When an O atom (bonded to 3 In at 2.06 to 2.28 Å; 3.4 Å from the defect's centre; 5.4 Å into the amorphous In2O3 from the interface) at Al on In's site with added H (charge +1; 3.5 Å into the amorphous In2O3 from the interface) in a stack of amorphous HfO2 on amorphous In2O3 is calculated with r2SCAN ΔSCF on HSE06 geometries (remark: atoms' shifts narrowly missed their lab check; one small model of the interface; includes a wider rearrangement of the stack), the ΔBE(O 1s) vs. the interior mean of defect-free amorphous In₂O₃ is -0.16 eV. We ran DFT (PBEsol) on the band of the C-C stretch of CH bonded to two C and Hf (the lower in wavenumber of 2 such; 2 modes per cell) at the reacting site after the step O-Hf(C5H5)2Cl* + H2O → O-Hf(C5H5)2(OH)* + HCl (earlier: HfCp2Cl2 binds at O-H and loses Cl as HCl) on α-cristobalite SiO₂(101) slab bearing 4.9 single silanols (≡Si-OH) per square nanometer of surface (computational cell 1.6 nm² in area) (remark: such values missed their lab check in r2SCAN+rVV10; another conformer than in r2SCAN+rVV10; the product may have lower forms) and found that its harmonic vibrational frequency (intensity-weighted average) is 1138 1/cm. When the Si_Al–C_Al pair in corundum (Al₂O₃) (charge -1, spin 1/2, about C1 symmetry, nucleus: Si with 3 O at 1.61 to 1.63 Å and 1 C at 1.79 Å, part of the defect, 1.79 Å from the atom with the most spin) is calculated with r2SCAN on HSE06 geometries, the net spin within the atom's Voronoi cell is 0.003 electrons. We ran ωB97X-D3(BJ) on the product complex for the gas-phase abstraction reaction Ta(CH₃O)₅ + NH₂ → Ta(CH₃O)₄(HCHO) + NH₃ (2S+1 = 2) and found that its entropy relative to the separated reactants at 298 K and 1 bar is -142.2 J/(mol K), its length of the additional Ta-N bond between the two reactants is 2.37 Å, its MBO of the extra Ta–N bond between the two reactants is 0.42, its Hirshfeld fragment charge (first reactant) is -0.09 e and its total spin population on the atoms of the first reactant is 0.98.